Computed values

Compound & System & Functional & Remark & Result \\
\hline
krypton–barium neutral-atom pair in isolation & lowest electronic state obtained, classical binary collision, repulsive part of the potential only, energy in the centre-of-mass frame & scalar-relativistic MP2 & not checked against measurements & diffusion cross-section Q⁽¹⁾ at E = 100 eV 6.11 Å²; diffusion cross-section Q⁽¹⁾ at E = 300 eV 3.60 Å²; diffusion cross-section Q⁽¹⁾ at E = 1000 eV 1.88 Å²; diffusion cross-section Q⁽¹⁾ at E = 3000 eV 0.985 Å² \\
aluminum–bismuth neutral-atom pair in isolation & lowest electronic state obtained, classical binary collision, repulsive part of the potential only, energy in the centre-of-mass frame & scalar-relativistic r²SCAN & not checked against measurements & diffusion cross-section Q⁽¹⁾ at E = 100 eV 4.23 Å²; diffusion cross-section Q⁽¹⁾ at E = 300 eV 2.59 Å²; diffusion cross-section Q⁽¹⁾ at E = 1000 eV 1.36 Å²; diffusion cross-section Q⁽¹⁾ at E = 3000 eV 0.677 Å² \\
neon–iridium neutral-atom pair in isolation & lowest electronic state obtained, classical binary collision, repulsive part of the potential only, energy in the centre-of-mass frame & scalar-relativistic ωB97M-V & not checked against measurements & diffusion cross-section Q⁽¹⁾ at E = 100 eV 3.38 Å²; diffusion cross-section Q⁽¹⁾ at E = 300 eV 2.05 Å²; diffusion cross-section Q⁽¹⁾ at E = 1000 eV 1.07 Å²; diffusion cross-section Q⁽¹⁾ at E = 3000 eV 0.532 Å² \\
an isolated pair of neutral Ni and Nb atoms & lowest electronic state found, classical scattering by the repulsive part of the potential, by centre-of-mass energy & scalar-relativistic r²SCAN & not checked against measurements & diffusion cross-section Q⁽¹⁾ at E = 100 eV 3.67 Å²; diffusion cross-section Q⁽¹⁾ at E = 300 eV 2.37 Å²; diffusion cross-section Q⁽¹⁾ at E = 1000 eV 1.36 Å²; diffusion cross-section Q⁽¹⁾ at E = 3000 eV 0.730 Å² \\
gallium–zirconium neutral-atom pair in isolation & lowest electronic state obtained, classical binary collision, repulsive part of the potential only, energy in the centre-of-mass frame & scalar-relativistic CCSD(T) & not checked against measurements; less sure, as one determinant describes the pair poorly & diffusion cross-section Q⁽¹⁾ at E = 100 eV 4.28 Å²; diffusion cross-section Q⁽¹⁾ at E = 300 eV 2.61 Å²; diffusion cross-section Q⁽¹⁾ at E = 1000 eV 1.42 Å²; diffusion cross-section Q⁽¹⁾ at E = 3000 eV 0.761 Å² \\
niobium–barium neutral-atom pair in isolation & lowest electronic state obtained, classical binary collision, repulsive part of the potential only, energy in the centre-of-mass frame & scalar-relativistic PBE0 & not checked against measurements & diffusion cross-section Q⁽¹⁾ at E = 100 eV 5.62 Å²; diffusion cross-section Q⁽¹⁾ at E = 300 eV 3.58 Å²; diffusion cross-section Q⁽¹⁾ at E = 1000 eV 1.95 Å²; diffusion cross-section Q⁽¹⁾ at E = 3000 eV 1.05 Å² \\
an isolated pair of neutral O and Y atoms & lowest electronic state found, classical scattering by the repulsive part of the potential, by centre-of-mass energy & scalar-relativistic r²SCAN & not checked against measurements & diffusion cross-section Q⁽¹⁾ at E = 100 eV 2.58 Å²; diffusion cross-section Q⁽¹⁾ at E = 300 eV 1.60 Å²; diffusion cross-section Q⁽¹⁾ at E = 1000 eV 0.779 Å²; diffusion cross-section Q⁽¹⁾ at E = 3000 eV 0.346 Å² \\
fluorine–krypton neutral-atom pair in isolation & lowest electronic state obtained, classical binary collision, repulsive part of the potential only, energy in the centre-of-mass frame & scalar-relativistic PBE0 & not checked against measurements & diffusion cross-section Q⁽¹⁾ at E = 100 eV 2.71 Å²; diffusion cross-section Q⁽¹⁾ at E = 300 eV 1.64 Å²; diffusion cross-section Q⁽¹⁾ at E = 1000 eV 0.794 Å²; diffusion cross-section Q⁽¹⁾ at E = 3000 eV 0.355 Å² \\
zirconium–mercury neutral-atom pair in isolation & lowest electronic state obtained, classical binary collision, repulsive part of the potential only, energy in the centre-of-mass frame & scalar-relativistic MP2 & not checked against measurements & diffusion cross-section Q⁽¹⁾ at E = 100 eV 5.42 Å² \\
silicon–lutetium neutral-atom pair in isolation & lowest electronic state obtained, classical binary collision, repulsive part of the potential only, energy in the centre-of-mass frame & scalar-relativistic ωB97M-V & not checked against measurements & diffusion cross-section Q⁽¹⁾ at E = 100 eV 3.93 Å²; diffusion cross-section Q⁽¹⁾ at E = 300 eV 2.39 Å²; diffusion cross-section Q⁽¹⁾ at E = 1000 eV 1.22 Å²; diffusion cross-section Q⁽¹⁾ at E = 3000 eV 0.619 Å² \\
magnesium–potassium neutral-atom pair in isolation & lowest electronic state obtained, classical binary collision, repulsive part of the potential only, energy in the centre-of-mass frame & scalar-relativistic ωB97M-V & not checked against measurements & diffusion cross-section Q⁽¹⁾ at E = 100 eV 3.23 Å²; diffusion cross-section Q⁽¹⁾ at E = 300 eV 1.61 Å²; diffusion cross-section Q⁽¹⁾ at E = 1000 eV 0.717 Å²; diffusion cross-section Q⁽¹⁾ at E = 3000 eV 0.297 Å² \\
tellurium–cesium neutral-atom pair in isolation & lowest electronic state obtained, classical binary collision, repulsive part of the potential only, energy in the centre-of-mass frame & scalar-relativistic ωB97M-V & not checked against measurements & diffusion cross-section Q⁽¹⁾ at E = 100 eV 6.51 Å²; diffusion cross-section Q⁽¹⁾ at E = 300 eV 3.99 Å²; diffusion cross-section Q⁽¹⁾ at E = 1000 eV 2.19 Å²; diffusion cross-section Q⁽¹⁾ at E = 3000 eV 1.15 Å² \\
technetium–barium neutral-atom pair in isolation & lowest electronic state obtained, classical binary collision, repulsive part of the potential only, energy in the centre-of-mass frame & scalar-relativistic LDA & not checked against measurements & diffusion cross-section Q⁽¹⁾ at E = 100 eV 5.23 Å²; diffusion cross-section Q⁽¹⁾ at E = 300 eV 3.47 Å²; diffusion cross-section Q⁽¹⁾ at E = 1000 eV 1.96 Å²; diffusion cross-section Q⁽¹⁾ at E = 3000 eV 1.06 Å² \\
yttrium–gold neutral-atom pair in isolation & lowest electronic state obtained, classical binary collision, repulsive part of the potential only, energy in the centre-of-mass frame & scalar-relativistic CCSD(T) & not checked against measurements & diffusion cross-section Q⁽¹⁾ at E = 100 eV 5.18 Å² \\
xenon–cesium neutral-atom pair in isolation & lowest electronic state obtained, classical binary collision, repulsive part of the potential only, energy in the centre-of-mass frame & scalar-relativistic r²SCAN & not checked against measurements & diffusion cross-section Q⁽¹⁾ at E = 100 eV 7.14 Å²; diffusion cross-section Q⁽¹⁾ at E = 300 eV 4.20 Å²; diffusion cross-section Q⁽¹⁾ at E = 1000 eV 2.22 Å²; diffusion cross-section Q⁽¹⁾ at E = 3000 eV 1.16 Å² \\
silicon–cadmium neutral-atom pair in isolation & lowest electronic state obtained, classical binary collision, repulsive part of the potential only, energy in the centre-of-mass frame & scalar-relativistic Hartree-Fock & not checked against measurements & diffusion cross-section Q⁽¹⁾ at E = 100 eV 3.80 Å²; diffusion cross-section Q⁽¹⁾ at E = 300 eV 2.34 Å²; diffusion cross-section Q⁽¹⁾ at E = 1000 eV 1.19 Å²; diffusion cross-section Q⁽¹⁾ at E = 3000 eV 0.568 Å² \\
strontium–antimony neutral-atom pair in isolation & lowest electronic state obtained, classical binary collision, repulsive part of the potential only, energy in the centre-of-mass frame & scalar-relativistic CCSD(T) & not checked against measurements & diffusion cross-section Q⁽¹⁾ at E = 100 eV 5.59 Å²; diffusion cross-section Q⁽¹⁾ at E = 300 eV 3.40 Å²; diffusion cross-section Q⁽¹⁾ at E = 1000 eV 1.86 Å²; diffusion cross-section Q⁽¹⁾ at E = 3000 eV 0.979 Å² \\
germanium–niobium neutral-atom pair in isolation & lowest electronic state obtained, classical binary collision, repulsive part of the potential only, energy in the centre-of-mass frame & scalar-relativistic MP2 & not checked against measurements & diffusion cross-section Q⁽¹⁾ at E = 100 eV 4.34 Å²; diffusion cross-section Q⁽¹⁾ at E = 300 eV 2.69 Å²; diffusion cross-section Q⁽¹⁾ at E = 1000 eV 1.45 Å²; diffusion cross-section Q⁽¹⁾ at E = 3000 eV 0.783 Å² \\
hydrogen–gallium neutral-atom pair in isolation & lowest electronic state obtained, classical binary collision, repulsive part of the potential only, energy in the centre-of-mass frame & scalar-relativistic PBE0 & not checked against measurements & diffusion cross-section Q⁽¹⁾ at E = 100 eV 0.807 Å²; diffusion cross-section Q⁽¹⁾ at E = 300 eV 0.359 Å²; diffusion cross-section Q⁽¹⁾ at E = 1000 eV 0.130 Å²; diffusion cross-section Q⁽¹⁾ at E = 3000 eV 0.0403 Å² \\
phosphorus–iridium neutral-atom pair in isolation & lowest electronic state obtained, classical binary collision, repulsive part of the potential only, energy in the centre-of-mass frame & scalar-relativistic ωB97M-V & not checked against measurements & diffusion cross-section Q⁽¹⁾ at E = 100 eV 3.91 Å²; diffusion cross-section Q⁽¹⁾ at E = 300 eV 2.50 Å²; diffusion cross-section Q⁽¹⁾ at E = 1000 eV 1.33 Å²; diffusion cross-section Q⁽¹⁾ at E = 3000 eV 0.681 Å² \\
an isolated pair of neutral Mg and Rb atoms & lowest electronic state found, classical scattering by the repulsive part of the potential, by centre-of-mass energy & scalar-relativistic Hartree-Fock & not checked against measurements & diffusion cross-section Q⁽¹⁾ at E = 100 eV 3.80 Å²; diffusion cross-section Q⁽¹⁾ at E = 300 eV 2.01 Å²; diffusion cross-section Q⁽¹⁾ at E = 1000 eV 0.977 Å²; diffusion cross-section Q⁽¹⁾ at E = 3000 eV 0.442 Å² \\
carbon–tungsten neutral-atom pair in isolation & lowest electronic state obtained, classical binary collision, repulsive part of the potential only, energy in the centre-of-mass frame & scalar-relativistic ωB97M-V & not checked against measurements & diffusion cross-section Q⁽¹⁾ at E = 100 eV 2.57 Å²; diffusion cross-section Q⁽¹⁾ at E = 300 eV 1.58 Å²; diffusion cross-section Q⁽¹⁾ at E = 1000 eV 0.788 Å²; diffusion cross-section Q⁽¹⁾ at E = 3000 eV 0.369 Å² \\
an isolated pair of neutral Na and Hf atoms & lowest electronic state found, classical scattering by the repulsive part of the potential, by centre-of-mass energy & scalar-relativistic r²SCAN & not checked against measurements & diffusion cross-section Q⁽¹⁾ at E = 100 eV 3.59 Å²; diffusion cross-section Q⁽¹⁾ at E = 300 eV 2.07 Å²; diffusion cross-section Q⁽¹⁾ at E = 1000 eV 1.07 Å²; diffusion cross-section Q⁽¹⁾ at E = 3000 eV 0.535 Å² \\
an isolated pair of neutral Sn and Hf atoms & lowest electronic state found, classical scattering by the repulsive part of the potential, by centre-of-mass energy & scalar-relativistic Hartree-Fock & not checked against measurements & diffusion cross-section Q⁽¹⁾ at E = 100 eV 5.65 Å²; diffusion cross-section Q⁽¹⁾ at E = 300 eV 3.57 Å²; diffusion cross-section Q⁽¹⁾ at E = 1000 eV 2.03 Å²; diffusion cross-section Q⁽¹⁾ at E = 3000 eV 1.15 Å² \\